formula; space group; method; result
AgPPt3; C2/m; r2SCAN; "interband ε2 (0.5 eV) 32; interband ε2 (0.75 eV) 36; interband ε2 (1 eV) 40; interband ε2 (1.25 eV) 31; interband ε2 (1.5 eV) 22; interband ε2 (2 eV) 16"
AlAu4Cu2Sb; R-3m; r2SCAN; "interband ε2 (0.5 eV) 89; interband ε2 (0.75 eV) 74; interband ε2 (1 eV) 51; interband ε2 (1.25 eV) 32; interband ε2 (1.5 eV) 26; interband ε2 (2 eV) 14"
Hf3Pt5; P4/mmm; r2SCAN; "interband ε2 (0.5 eV) 39; interband ε2 (0.75 eV) 25; interband ε2 (1 eV) 19; interband ε2 (1.25 eV) 16; interband ε2 (1.5 eV) 10; interband ε2 (2 eV) 8.9"
CuGa2Sc; Pnma; r2SCAN; "interband ε2 (3 eV) 16; interband ε2 (5 eV) 9.6"